Compound  Space group  Theory  Result
Zr6Cu7Zn16  Fm-3m  r2SCAN  ratio of the second-greatest to the greatest of the three principal plasma energies 1; share of sunlight that a flat surface absorbs 38 %; transmittance of daylight through a film 200 nm thick 0.00 %; plasmonic quality −ε1/ε2 at 555 nm 0.21; reflectance at 555 nm 57 %; contrast of the reflectance between polarisations at 555 nm 0 points
B2 zirconium cobalt  -  r2SCAN  ratio of the second-greatest to the greatest of the three principal plasma energies 1; share of sunlight that a flat surface absorbs 49 %; transmittance of daylight through a film 200 nm thick 0.00 %; plasmonic quality −ε1/ε2 at 555 nm 0.00; reflectance at 555 nm 45 %; contrast of the reflectance between polarisations at 555 nm 0 points
tantalum aluminum carbide (Ta3AlC4)  Pm-3m  r2SCAN  ratio of the second-greatest to the greatest of the three principal plasma energies 1; share of sunlight that a flat surface absorbs 45 %; transmittance of daylight through a film 10 nm thick 46 %; plasmonic quality −ε1/ε2 at 532 nm 0.00; reflectance at 532 nm 33 %; contrast of the reflectance between polarisations at 532 nm 0 points
Rh-Cu-Ga compound RhCuGa2  Fm-3m  r2SCAN  ratio of the second-greatest to the greatest of the three principal plasma energies 1; share of sunlight that a flat surface absorbs 34 %; transmittance of daylight through a film 10 nm thick 42 %; plasmonic quality −ε1/ε2 at 633 nm 0.03; reflectance at 633 nm 37 %; contrast of the reflectance between polarisations at 633 nm 0 points